DFT results

γ-manganese dioxide (space group C2/m, #12), (001) facet, 15.0 Å thin film
functional: HSE06
remark: not the ground state
calculated band gap: 1.64 eV
experimental value: bulk MnO2 (β, P42/mnm): band gap = 0.26 eV

triclinic VCrP₂O₈F₂ (space group P-1, #2), neutral missing P atom (Va_{P}), cell size N_atoms = 28
functional: HSE06
mean outward shift of the defect site's first shell of neighbours: 0.221 Å
largest shift of a host atom: 0.412 Å

chalcopyrite Ga₀.₅Al₀.₅As, (110) facet, 6.0 Å thin film
functional: PBEsol
surface energy: 0.80 J/m²

trigonal antimony telluride (Sb₂Te₃) (space group P-3m1, #164), two-dimensional (2D) nanosheet, 2-layer-thick film
functional: LDA
ionization energy: 5.06 eV

monoclinic CdAl₅Co₆Si₃ (space group C2/m, #12), closely spaced dopants
functional: r²SCAN
shortest distance between the two Cd atoms: 2.701 Å

monoclinic MnCa₅P₄ (space group Cm, #8), (010) facet, 4.0 Å thin film
functional: r²SCAN+rVV10
remark: not the ground state
largest spin moment on one atom: 4.144 μB

tetragonal Al₂Ru₅Ta₂Ti (space group P4/mmm, #123)
functional: SevenNet-0 (machine-learned potential)
shear modulus (Hill average): 53.82 GPa
Young's modulus (Hill average): 149.8 GPa
elastic constant C11: 299.0 GPa
elastic constant C12: 191.8 GPa
elastic constant C13: 199.1 GPa
elastic constant C33: 292.0 GPa

hexagonal InCu₃Au₂ (space group P-62m, #189), (10-10) facet, 4.2 Å thin film
functional: r²SCAN
work function: 4.67 eV